Computed values

Task: estimate the LAK ΔSCF on r²SCAN geometries result for an In atom (neighbours O at 2.13, 2.17, 2.17, 2.21 and 2.35 Å; nearest metal Zn at 3.06 Å; 2.86 Å from the defect) at interstitial H (charge +1; as a hydroxyl; nearest metals In at 2.6 Å, In at 2.6 Å, In at 2.7 Å, Ga at 2.8 Å and Ga at 2.8 Å) in amorphous InGaZnO4 of low density (5.53 g/cm³) (remark: not checked against measurements; a learned potential made the glass; includes a lasting rearrangement of the glass; without the cell's charged background, about 0.2 eV higher per unit of positive charge).
Answer: core-level In 3d binding-energy shift (relative to its element's mean in the defect-free film) 0.72 eV

Task: estimate the r²SCAN ΔSCF result for an In atom (with a share of the trapped electrons; neighbours O at 2.14, 2.17, 2.19 and 2.22 Å; nearest metal In at 2.71 Å; 3.7 Å from the defect) at an O vacancy holding one H (charge -1; as H on metal; the missing O was bonded to 2 In and 2 Ga; nearest metals Ga at 2.0 Å, In at 2.2 Å, In at 2.4 Å, Ga at 2.5 Å and Ga at 3.3 Å) in amorphous In-Ga mixed oxide with a molar In-to-Ga ratio of 3:1 (remark: not checked against measurements; a learned potential made the glass; it may ionize in a larger cell; metals trap two of the electrons, and in HSE06 such forms are almost never as stable as charge +1; includes a lasting rearrangement of the glass; without the cell's charged background, about 0.2 eV higher per unit of positive charge).
Answer: core-level In 3d binding-energy shift (relative to its element's mean in the defect-free film) -0.52 eV

Q: What does r²SCAN ΔSCF give for an In atom (with a share of the trapped electrons; neighbours O at 2.16, 2.19, 2.29 and 2.33 Å; nearest metal In at 2.81 Å; 3.61 Å from the defect) at interstitial H (charge -1; as a hydroxyl; nearest metals In at 2.5 Å, Zn at 2.7 Å, In at 2.7 Å, In at 2.8 Å and In at 3.1 Å) in amorphous InGaZnO_x (In/Ga/Zn molar ratio 3/1/1) (remark: not checked against measurements; a learned potential made the glass; it may ionize in a larger cell; metals trap two of the electrons, and in HSE06 such forms are almost never as stable as charge +1; includes a lasting rearrangement of the glass; without the cell's charged background, about 0.2 eV higher per unit of positive charge)?
A: The core-level In 3d binding-energy shift (relative to its element's mean in the defect-free film) is -0.49 eV.

Q: What does PBEsol ΔSCF on r²SCAN geometries give for Ge on In's site in bixbyite In2O3 [Ia-3] (charge +1, on the In site with 6 O at 2.18 Å, atom: In with 6 O at 2.11 to 2.29 Å, 3.3 Å from the defect) (remark: such values missed their lab check, which had only other elements)?
A: The core-level In 3d binding-energy shift (relative to the same site in the perfect crystal) is 0.41 eV and the core-level In 3d binding-energy shift (relative to the mean over In's sites in the perfect crystal) is 0.42 eV.

Task: estimate the HSE06 ΔSCF on r²SCAN geometries result for an In atom (with a share of the trapped electrons; neighbours O at 2.05, 2.13, 2.23 and 2.33 Å; nearest metal In at 2.72 Å; 5.37 Å from the defect) at interstitial H (charge -1; as a hydroxyl; nearest metals Zn at 2.5 Å, Zn at 2.6 Å, Ga at 2.7 Å, In at 2.8 Å and Ga at 3.0 Å) in amorphous InGaZnO_x (In/Ga/Zn molar ratio 2/1/1) (remark: not checked against measurements; a learned potential made the glass; the structure isn't a minimum in HSE06; metals trap two of the electrons, and in HSE06 such forms are almost never as stable as charge +1; includes a lasting rearrangement of the glass; without the cell's charged background, about 0.2 eV higher per unit of positive charge).
Answer: core-level In 3d binding-energy shift (relative to its element's mean in the defect-free film) -0.25 eV

Q: What does HSE06 ΔSCF on r²SCAN geometries give for an In atom (with a share of the trapped electrons; neighbours O at 2.04, 2.10 and 2.25 Å; nearest metal Zn at 2.83 Å; 1.65 Å from the defect) at an O vacancy (charge 0; the missing O was bonded to 2 In and 2 Zn; nearest metals In at 1.6 Å, Zn at 1.8 Å, Zn at 2.1 Å, In at 2.3 Å and Ga at 3.7 Å) in amorphous InGaZnO_x (In/Ga/Zn molar ratio 5/1/6) (remark: not checked against measurements; a learned potential made the glass)?
A: The core-level In 3d binding-energy shift (relative to its element's mean in the defect-free film) is -0.46 eV.

Q: What does HSE06 ΔSCF on r²SCAN geometries give for an In atom (with a share of the trapped electrons; neighbours O at 2.11, 2.20, 2.20, 2.22 and 2.49 Å; nearest metal In at 2.84 Å; 2.12 Å from the defect) at an O vacancy (charge 0; the missing O was bonded to 3 In and 1 Ga; nearest metals In at 2.0 Å, In at 2.1 Å, In at 2.3 Å, Ga at 2.6 Å and In at 3.5 Å) in amorphous InGaZnO_x (In/Ga/Zn molar ratio 5/1/3) (remark: not checked against measurements; a learned potential made the glass; it may ionize in a larger cell)?
A: The core-level In 3d binding-energy shift (relative to its element's mean in the defect-free film) is -0.43 eV.

Q: What does LAK ΔSCF on r²SCAN geometries give for an In atom (with a share of the trapped electrons; neighbours O at 2.14 and 2.20 Å; nearest metal Zn at 2.62 Å; 3.81 Å from the defect) at an O vacancy holding one H (charge -1; as H on metal; the missing O was bonded to 1 Ga and 2 Zn; nearest metals Ga at 1.9 Å, Zn at 2.0 Å, Zn at 2.5 Å, Zn at 3.5 Å and Zn at 3.6 Å) in amorphous InGaZnO_x (In/Ga/Zn molar ratio 1/1/4) (remark: not checked against measurements; a learned potential made the glass; metals trap two of the electrons, and in HSE06 such forms are almost never as stable as charge +1; includes a lasting rearrangement of the glass; without the cell's charged background, about 0.2 eV higher per unit of positive charge)?
A: The core-level In 3d binding-energy shift (relative to its element's mean in the defect-free film) is -0.01 eV.